Simulation summary

| compound | symmetry | case | theory | remark | equilibrium activation energy of diffusion as an interstitial, from its most stable site (Nb-rich) [eV] | equilibrium activation energy of diffusion as an interstitial, from its most stable site (Si-rich) [eV] |
|---|---|---|---|---|---|---|
| niobium disilicide | P6222, hexagonal | Mn impurity, chemical-potential range limited by precipitation of the pure elements or by vacancies forming spontaneously, without other compounds as competing phases | optB86b-vdW on r2SCAN geometries | not checked against measurements | 2.99 | 3.75 |